First-principles data

a CuInP2S6-type monolayer of CuInP2Se6 (at +2% biaxial strain, uniform polarization reversal at fixed lattice, starting with the dipole pointing up, s is the path length over all atoms) was studied in r2SCAN+rVV10 (remark: not checked against measurements), where its electrostatic potential step at s = 0.24 Å (vacuum above minus below) equals 0.35 V, its electrostatic potential step at s = 0.49 Å (vacuum above minus below) equals 0.32 V, its electrostatic potential step at s = 0.75 Å (vacuum above minus below) equals 0.25 V, its electrostatic potential step at s = 1.07 Å (vacuum above minus below) equals 0.15 V, its electrostatic potential step at s = 1.34 Å (vacuum above minus below) equals 0.07 V and its electrostatic potential step at s = 1.59 Å (vacuum above minus below) equals 0.00 V.